DFT results

According to rMS-RPBEl, LiZrRhPb (space group F-43m) has an enthalpy of formation of -0.58 eV per atom.